Computed values

interstitial fluorine in amorphous indium gallium zinc oxide (In:Ga:Zn = 2:1:1) (at a site where it rests at charge -1 as a fluoride ion, with F bonded to Ga at 2.03 Å, In at 2.31 Å, Zn at 2.32 Å, Fermi level at the conduction band minimum, against ½F2) was studied in r2SCAN (remark: a learned potential made the glass; not checked against measurements; one site in one model), where its formation energy (charge -1) equals -2.79 eV. H_i near the a-Al$_{2}$O$_{3}$/a-InGa$_{3}$Zn$_{2}$O$_{8}$ interface (0.9 Å from interface 1 in a-InGa$_{3}$Zn$_{2}$O$_{8}$, bonded to 1 O for q = +1 and to 1 Ga + 1 Zn for q = -1, E$_{F}$ at the VBM of a-InGa$_{3}$Zn$_{2}$O$_{8}$, relative to H$_{2}$ molecules) was studied in HSE06 (remark: one site in one model; its depth differs with its charge; not checked against measurements), where its formation energy (charge -1) equals 3.94 eV. Within HSE06 (relaxed in HSE06), F_i in a-In-Ga-O (In:Ga = 1:1) (fluoride site in the -1 state, F bound to 3 In (2.17, 2.24, 2.33 Å), E$_{F}$ at the CB edge, vs. ½F$_{2}$) (remark: a learned potential made the glass; not checked against measurements; one site in one model) is found to have a formation energy (charge -1) of -2.82 eV. Within r2SCAN+rVV10//rev-vdW-DF2, RuO(C$_{2}$H$_{5}$)F$_{3}$ adsorbed on the Ru(0001) surface (remark: the same calculation in rev-vdW-DF2 missed its lab check) is found to have a formation energy (against Ru(s), CH4(g), HF(g), H2O(g) and H2(g)) of 0.52 eV. the Cu surface vacancy at the fcc Cu (111) surface (in a larger supercell of 150 lattice sites, no surface reconstruction) was studied in PBEsol (remark: not checked against measurements), where its formation energy (against the bulk) equals 0.94 eV. SiHF on Si-terminated C54-TiSi$_{2}$(111) was studied in rev-vdW-DF2 (remark: this method missed its lab check), where its formation energy (against HF(g), SiH4(g) and H2(g)) equals -1.58 eV. Within optB88-vdW//rev-vdW-DF2, Pt(CH3C(O)CHC(CH2)O) adsorbed on Si-terminated PtSi(011) (axes b < a < c) (remark: the same calculation in rev-vdW-DF2 missed its lab check) is found to have a formation energy (against Pt(s), CH4(g), H2O(g) and H2(g)) of 3.88 eV. atomic H adsorbed on Ni/Si-terminated NiSi(111) precovered with 0.6 iPr-dad per nm² (1.54 nm² cell, iPr-dad: 1,4-diisopropyl-1,4-diazabutadiene) was studied in optB88-vdW//rev-vdW-DF2 (remark: the same calculation in rev-vdW-DF2 missed its lab check on clean surfaces), where its formation energy (against H2(g)) equals -0.62 eV. Within optB88-vdW//rev-vdW-DF2, Al(CH$_{3}$CH(CH$_{2}$)CH$_{3}$)(CH$_{2}$CHCH$_{2}$)(ads) on IrAl(110) terminated by a mixed Al/Ir layer (remark: the same calculation in rev-vdW-DF2 missed its lab check) is found to have a formation energy (against Al(s), CH4(g) and H2(g)) of 2.88 eV. SiI adsorbed on Si-terminated MnP-type RhSi(011) (axes b < a < c) was studied in rev-vdW-DF2 (remark: this method missed its lab check; some starts fell apart, so it may be short-lived), where its formation energy (against SiH4(g), HI(g) and H2(g)) equals -1.67 eV. CCHCHCO adsorbed on the Ni(111) surface was studied in RPBE//rev-vdW-DF2 (remark: the same calculation in rev-vdW-DF2 missed its lab check), where its formation energy (against CH4(g), H2O(g) and H2(g)) equals 6.64 eV. Within rev-vdW-DF2, CH$_{2}$CHCHC bound to the silicon-terminated (10$\bar{1}$1) face of hexagonal-phase MoSi$_{2}$ (remark: this method missed its lab check) is found to have a formation energy (against CH4(g) and H2(g)) of 4.10 eV. interstitial hydrogen close to the interface of Al$_{2}$O$_{3}$ with the (0001) face of 4H-SiC (2.0 Å into the amorphous Al2O3 from interface 1, the Si face, (0001), of 4H-SiC against Al2O3, bonded to 1 O at charge +1, bonded to 2 Al at charge -1, Fermi level at the VBM of 4H-SiC, against H2 molecules) was studied in HISS (remark: one site in one model; not checked against measurements), where its formation energy (charge +1) equals -1.72 eV and its formation energy (charge -1) equals 3.76 eV. Within r2SCAN+rVV10//rev-vdW-DF2, AlH(CH$_{3}$)$_{2}$F/RhAl(110) with mixed Al/Rh termination (remark: the same calculation in rev-vdW-DF2 missed its lab check; a pose with a barely broken bond is lower; some starts fell apart, so it may be short-lived) is found to have a formation energy (against Al(s), CH4(g), HF(g) and H2(g)) of -2.16 eV. Within HSE06 (relaxed in HSE06), amorphous InGaZnO$_{4}$ with one O atom replaced by F (O site with Zn–O = 1.96 Å and In–O = 2.03, 2.08 Å before defect formation, E$_{F}$ = E$_{CBM}$, chemical potentials from ½F$_{2}$ and ½O$_{2}$) (remark: a learned potential made the glass; not checked against measurements; one site in one model) is found to have a formation energy (charge +1) of -0.67 eV. a substitutional nitrogen impurity (N_O) in an amorphous oxide of Ga and Zn in the atomic ratio 1:1 (for E$_{F}$ at the conduction band minimum and ½N$_{2}$ and ½O$_{2}$ reservoirs, at the oxygen site formerly bound to gallium at 1.83 and 1.88 Å and zinc at 1.99 Å) was studied in HSE06 (relaxed in HSE06) (remark: a learned potential made the glass; not checked against measurements, and a related check on crystals missed; one site in one model), where its formation energy (charge +1) equals 5.73 eV, its formation energy (charge 0) equals 4.32 eV and its formation energy (charge -1) equals 3.13 eV. Within r2SCAN+rVV10//rev-vdW-DF2, Hf(NH3)Cl2 adsorbed on Hf/N-terminated HfN(100) (remark: the same calculation in rev-vdW-DF2 missed its lab check; the program warned about an electronic state) is found to have a formation energy (against Hf(s), HCl(g), NH3(g) and H2(g)) of -5.87 eV. Within optB88-vdW//rev-vdW-DF2, SiH2CH3 adsorbed on Si-terminated IrSi(011) (axes b < a < c) (remark: the same calculation in rev-vdW-DF2 missed its lab check) is found to have a formation energy (against CH4(g), SiH4(g) and H2(g)) of -1.20 eV. (O$_{2}$)_i in a-InZnO (In:Zn = 2:1) (located by a void, where at net charge 0 it sits as triplet molecular O$_{2}$, one O free of metal bonds and the other forming a 2.56 Å In–O bond, electron chemical potential at the CBM, gaseous O$_{2}$ as reference state) was studied in r2SCAN (remark: a learned potential made the glass; not checked against measurements, and a related check on crystals missed; without dispersion; one site in one model), where its formation energy (charge 0) equals 0.90 eV and its formation energy (charge -2) equals 0.68 eV. Within HSE06, an O vacancy near the interface of amorphous Al2O3 on amorphous InGaZnO4 (5.1 Å into the amorphous InGaZnO4 from interface 2, at a site bonded to 2 In + 2 Zn, Fermi level at the VBM of amorphous InGaZnO4, against O2 molecules) (remark: one site in one model; includes a wider rearrangement of the stack; not converged with the cell's size; a lower structure may be missing; not checked against measurements) is found to have a formation energy (charge +2) of -2.24 eV. Within HISS, an O-O dimer formed by self-trapped holes (peroxide, defect charge +2) in a-In$_{2}$O$_{3}$ (on atoms within a few Å of an O site of the highest valence state, which started with In bonds of 2.06, 2.15 and 2.17 Å, for E$_{C}$ − E$_{F}$ = 0, perfect film taken as zero) (remark: a learned potential made the glass; not checked against measurements, and a related check on crystals missed; one site in one model) is found to have a formation energy (charge +2) of 2.67 eV. Within rev-vdW-DF2, Mo(NH$_{3}$)/β-Mo$_{2}$N(001) (mixed Mo/N termination) (remark: this method missed its lab check) is found to have a formation energy (against Mo(s) and NH3(g)) of 0.62 eV. adsorbed Al(CH$_{3}$)$_{2}$ on the aluminum-terminated (001) surface of θ-phase CuAl$_{2}$ already carrying 6.8 CH$_{3}$ per square nanometer (1.46 nm² surface supercell) was studied in rev-vdW-DF2 (remark: this method missed its lab check on clean surfaces; the surface itself rearranges; the layer rearranges into a higher form than its reference, and a lower one may exist), where its formation energy (against Al(s), CH4(g) and H2(g)) equals 1.39 eV and its change in adsorption energy from the clean surface (positive if weaker) equals 0.62 eV. Within rev-vdW-DF2, Zn(C$_{2}$H$_{5}$) adsorbed on the Co(0001) surface (remark: this method missed its lab check) is found to have a formation energy (against Zn(s), CH4(g) and H2(g)) of 0.77 eV. N on O's site in amorphous In-Ga-Zn oxide (In:Ga:Zn = 3:2:1) (mean over sites, Fermi level at the conduction band minimum, against ½N2 and ½O2) was studied in HISS (remark: a learned potential made the glass; not checked against measurements, and a related check on crystals missed), where its formation energy (charge +1) equals 6.15 eV and its formation energy (charge -1) equals 3.55 eV. Within rev-vdW-DF2, AlFI/NiAl(110) with mixed Al/Ni termination (remark: this method missed its lab check) is found to have a formation energy (against Al(s), HF(g), HI(g) and H2(g)) of -3.67 eV. O interstitial near the SiO$_{2}$/Si$_{3}$N$_{4}$ interface (1.9 Å into the amorphous SiO2 from interface 1, bonded to 2 Si at charge +2, bonded to 2 Si at charge -2, Fermi level at the VBM of amorphous Si3N4, against O2 molecules) was studied in HSE06 (remark: one site in one model; includes a wider rearrangement of the stack; the defect moves or rebonds away from this site; not checked against measurements), where its formation energy (charge 0) equals -0.89 eV. CH$_{3}$N adsorbed on the W(110) surface was studied in optB88-vdW//rev-vdW-DF2 (remark: the same calculation in rev-vdW-DF2 missed its lab check), where its formation energy (against CH4(g), NH3(g) and H2(g)) equals -0.86 eV. CH3O adsorbed on Rh(211) was studied in optB88-vdW//rev-vdW-DF2 (remark: the same calculation in rev-vdW-DF2 missed its lab check), where its formation energy (against CH4(g), H2O(g) and H2(g)) equals 0.31 eV. H interstitial near the m-HfO$_{2}$(001)/a-SiO$_{2}$ interface (3.2 Å into the amorphous SiO2 from interface 2, bonded to 1 O at charge +1, bonded to 1 Si at charge -1, Fermi level at the VBM of monoclinic HfO2, against H2 molecules) was studied in HISS (remark: one site in one model; its depth differs with its charge; not checked against measurements), where its formation energy (charge +1) equals -4.34 eV and its formation energy (charge -1) equals 6.44 eV. BBB adsorbed on Si-terminated NiSi2(111) was studied in rev-vdW-DF2 (remark: this method missed its lab check; the surface itself rearranges), where its formation energy (against BH3(g) and H2(g)) equals -0.54 eV. Within rev-vdW-DF2, SiN/Al$_{3}$Sc(111) with mixed Al/Sc termination (remark: this method missed its lab check) is found to have a formation energy (against NH3(g), SiH4(g) and H2(g)) of -0.57 eV.